First-principles data

Task: estimate the HSE06 result for rhombohedral Sb in R-3m, rhombohedral (biaxial ε∥ = +0.5%, (11-20) plane) (remark: doubtful: the k-mesh, or the interpolation on it, may be too coarse).
Answer: DOS near EF (about ±0.2 eV) 0.048 states/eV per atom

Q: What does r2SCAN give for L12 TaRh3 in Pm-3m, cubic (-1.2% uniaxial deformation along [110])?
A: The DOS near EF (about ±0.2 eV) is 0.483 states/eV per atom, the average vF is 5.641 10⁵ m/s, the elastic strain energy is 2.976 meV atom⁻¹ and the σ (uniaxial, tension positive) is -5.620 GPa.

Task: estimate the OFR2 result for LaScAsTe in R3m, rhombohedral.
Answer: DOS near EF (about ±0.2 eV) 0.682 states/eV per atom and average vF 2.860 10⁵ m/s

Q: What does vdW-DF-cx give for TiMo2Al in F-43m, cubic?
A: The DOS near EF (about ±0.2 eV) is 1.080 states/eV per atom and the average vF is 2.445 10⁵ m/s.

Task: estimate the PBEsol result for AuSb in P21/m.
Answer: DOS near EF (about ±0.2 eV) 0.422 states/eV per atom, average vF 10.59 10⁵ m/s, polarization-averaged intraband plasma energy 8.350 eV and orientation-averaged ρλ product 8.531 10⁻¹⁶ Ω m²

Task: estimate the r2SCAN result for Mg3ZrAu4 in Im-3m, cubic.
Answer: DOS near EF (about ±0.2 eV) 0.563 states/eV per atom

Task: estimate the HSE06 result for LaZn3Ga in I4mm, tetragonal.
Answer: DOS near EF (about ±0.2 eV) 0.333 states/eV per atom

Task: estimate the SCAN result for WRu2Ni in I4/mmm.
Answer: DOS near EF (about ±0.2 eV) 1.026 states/eV per atom and average vF 4.044 10⁵ m/s

Q: What does mTASK give for Ga3BSb4 in R3m, rhombohedral?
A: The DOS near EF (about ±0.2 eV) is 0.025 states/eV per atom.

Task: estimate the HSE06 result for Ta2GaGe in R3m.
Answer: DOS near EF (about ±0.2 eV) 0.501 states/eV per atom and average vF 6.117 10⁵ m/s

Task: estimate the MS2 result for Ta3Au in P4/mmm, tetragonal.
Answer: DOS near EF (about ±0.2 eV) 0.883 states/eV per atom and average vF 3.733 10⁵ m/s

Task: estimate the LDA result for SrNbNiAs2 in I-4m2, tetragonal.
Answer: DOS near EF (about ±0.2 eV) 0.824 states/eV per atom

Task: estimate the PBEsol result for NiCuTe in F-43m, cubic (under 20 GPa pressure).
Answer: DOS near EF (about ±0.2 eV) 0.411 states/eV per atom and average vF 7.318 10⁵ m/s

Task: estimate the r2SCAN result for GaAlNAs in P222_1, orthorhombic (biaxial ε∥ = -2%, (010) plane) (remark: doubtful: the average over energy may be far from the value at the Fermi level itself, and can even change the other way).
Answer: DOS near EF (about ±0.2 eV) 0.149 states/eV per atom

Q: What does vdW-DF-cx give for Mg4IrCu in I422, tetragonal (under 2.5 GPa pressure)?
A: The DOS near EF (about ±0.2 eV) is 0.223 states/eV per atom.

Task: estimate the r2SCAN+SOC result for Rh3Al5 in P4mm (on the lattice of Ag3Al5).
Answer: DOS near EF (about ±0.2 eV) 0.432 states/eV per atom

Q: What does PBEsol give for Hf3ZrC2N2 in Pmm2?
A: The DOS near EF (about ±0.2 eV) is 0.189 states/eV per atom.

Task: estimate the LDA (VWN) result for Sr2PtZn in Amm2, orthorhombic.
Answer: DOS near EF (about ±0.2 eV) 0.562 states/eV per atom and average vF 4.603 10⁵ m/s

Task: estimate the LDA result for GaSbNP in P3m1, trigonal.
Answer: DOS near EF (about ±0.2 eV) 0.350 states/eV per atom, polycrystalline shear modulus in the Voigt-Reuss-Hill approximation 24.82 GPa, Hill-averaged Young's modulus 66.40 GPa, C11 123.1 GPa, C12 69.57 GPa and C13 30.39 GPa

Task: estimate the mBEEF result for ordered Hf0.5Ti0.5Ru in Fm-3m, cubic (biaxial ε∥ = -1.2%, (001) plane).
Answer: DOS near EF (about ±0.2 eV) 0.203 states/eV per atom, average vF 5.310 10⁵ m/s, elastic strain energy 7.572 meV atom⁻¹ and average of the two in-plane principal stresses (tension taken as positive) -5.829 GPa

Task: estimate the HSE06 result for MnP-type NiSi in Pnma (+2.25% uniaxial strain along [010], other dimensions held).
Answer: DOS near EF (about ±0.2 eV) 0.179 states/eV per atom, elastic strain energy 4.985 meV atom⁻¹ and σ (uniaxial, tension positive) 5.680 GPa

Q: What does PBEsol give for TaPd in P4/nmm?
A: The DOS near EF (about ±0.2 eV) is 0.547 states/eV per atom, the average vF is 4.504 10⁵ m/s, the polarization-averaged intraband plasma energy is 4.934 eV, the ωp (basal plane) is 5.386 eV, the intraband plasma frequency ωp (E ∥ c) is 3.877 eV and the orientation-averaged ρλ product is 11.50 10⁻¹⁶ Ω m².

Q: What does rev-vdW-DF2 give for Au3Ag2 in Immm, orthorhombic?
A: The DOS near EF (about ±0.2 eV) is 0.265 states/eV per atom.

Task: estimate the BLYP result for Ti2Nb2CN3 in P4mm, tetragonal.
Answer: DOS near EF (about ±0.2 eV) 0.434 states/eV per atom

Q: What does HSEsol+SOC give for HfZrCSe in R3m, rhombohedral (in the HfZrCS lattice)?
A: The DOS near EF (about ±0.2 eV) is 0.064 states/eV per atom.

Task: estimate the PBEsol result for CaGeSi in Imma, orthorhombic.
Answer: DOS near EF (about ±0.2 eV) 0.378 states/eV per atom, polarization-averaged intraband plasma energy 5.861 eV and orientation-averaged ρλ product 12.90 10⁻¹⁶ Ω m²

Task: estimate the PBEsol+U result for Y2B in R-3m, rhombohedral.
Answer: DOS near EF (about ±0.2 eV) 1.766 states/eV per atom and average vF 1.791 10⁵ m/s

Task: estimate the rVV10 result for TaWSe3Te in P3m1, trigonal (biaxial ε∥ = +1.5%, (0001) plane).
Answer: DOS near EF (about ±0.2 eV) 0.521 states/eV per atom, elastic strain energy 5.393 meV atom⁻¹ and average of the two in-plane principal stresses (tension taken as positive) 2.504 GPa

Task: estimate the r2SCAN-L result for NbTiC2 in P4/mmm, tetragonal (in the ZrTiC2 lattice).
Answer: DOS near EF (about ±0.2 eV) 0.361 states/eV per atom and average vF 5.773 10⁵ m/s

Q: What does PBEsol give for TmLa2O4I in P4/mmm, tetragonal (remark: doubtful)?
A: The DOS near EF (about ±0.2 eV) is 0.772 states/eV per atom.

Q: What does WC give for Co2NiGe2 in R3m, rhombohedral (under 4 GPa pressure)?
A: The DOS near EF (about ±0.2 eV) is 0.487 states/eV per atom.

Q: What does LAK give for Y2InCu3 in P4mm, tetragonal?
A: The DOS near EF (about ±0.2 eV) is 0.573 states/eV per atom.